Simulation summary

With one-shot HSE06 on r²SCAN+rVV10 orbitals and geometries, we obtain for a free-standing (010) film of 6 cation layers cut from monoclinic (P21/c) ZrO2 (with 1 HCl taken up on each face per 27 Å² cell) (remark: not checked against measurements) a surface energy per unit area (mean of both faces, relative to the crystal and free HCl at 0 K) of 0.70 J m⁻², an excess energy over the bulk monoclinic (P21/c) polymorph and free HCl molecules at 0 K of 195.3 meV per cation and an energy of adsorption on the initially bare film, per HCl (negative when energetically favoured) of -0.994 eV.
With LDA on r²SCAN+rVV10 geometries, we obtain for a free-standing (112) slab of tetragonal (P42/nmc) HfO2 with 8 cation layers (top and bottom surfaces each with 3 HF added per 36 Å², Miller indices of the 3.6 × 3.6 × 5.2 Å cell) (remark: not checked against measurements; it may have no barrier to the lower form; only metastable) a surface energy per unit area (mean of both faces, relative to the crystal and free HF at 0 K) of -1.13 J m⁻², an excess energy over the bulk monoclinic (P21/c) polymorph and free HF molecules at 0 K of -205.1 meV per cation and an energy of adsorption on the initially bare film, per HF (negative when energetically favoured) of -2.299 eV.
Calculations on a free-standing (010) film of 6 cation layers cut from monoclinic (P21/c) Hf0.5Zr0.5O2 (Hf and Zr in alternate planes, with 1 × (O added as a peroxide) on each face per 27 Å² cell) with HSE06 on r²SCAN+rVV10 geometries (remark: not checked against measurements) yield a surface energy per unit area (mean of both faces, relative to the crystal and free O2 at 0 K) of 1.42 J m⁻², an excess energy over the bulk monoclinic (P21/c) polymorph and free O2 molecules at 0 K of 392.0 meV per cation, an energy to add oxygen from O2 to the adsorbate-free film as peroxide, per added atom (negative if downhill) of 0.106 eV, an absolute value of the vacuum-level discontinuity across the film of 0.01 eV and an ionization potential change ΔI compared with the bare slab (bulk valence band top to vacuum level, both faces averaged) of -0.02 eV.